Calculated properties

[DFT (r2SCAN)] triclinic C3Se8 (P-1), at 1 GPa: electron effective mass m* = 1.42 m_e
[hybrid DFT (HSE06)] monoclinic Ta5Mo2 (C2/m): B_0 = 223 GPa
[SevenNet-0 (machine-learned potential)] ilmenite-type LiNbO3 (R-3), +1.8% shear strain between [1-100] and [0001]: strain energy = 0.221 meV atom⁻¹, stress in shear = 0.330 GPa
[HSEsol] triclinic ordered Mg0.5Hg0.5Se (P1): calculated band gap E_g = 1.4 eV
[DFT-PBEsol] orthorhombic Ca2LaPt2PdGa3 (Amm2), at 6 GPa: density of states N(E) averaged over approximately E_F ± 0.2 eV = 0.535 states/eV per atom
[vdW-DF2] monoclinic MnNi10 (C2/m): net spin moment = 0.8 Bohr magnetons per atom
[DFT (r2SCAN)] TaPt2S4Te2 (C2/m): shortest S–X distance (X in the first shell) = 2.389 Å, maximum distance from S to its first-shell neighbors = 2.440 Å
[DFT (r2SCAN)] delta-VPO5, +2% uniaxial strain along [001], other dimensions held (remark: without LO-TO splitting): top zone-centre optical mode = 1205 1/cm
[hybrid DFT (HSE06)] SrTeO3 (P21/c): calculated band gap E_g = 5.0 eV
[r²SCAN+rVV10] r-BN (R3m), at 4.5 GPa: volume change = -8.085 %
[r²SCAN-L] cubic ScCu4Cd (F-43m): mean atomic volume = 15 Å^3/atom
[PBE+U] monoclinic SrNiFeF7 (C2): a = 10.79 Å, cell length b = 9.908 Å, unit cell dimension c = 5.470 Å, β (conventional cell) = 117.8 °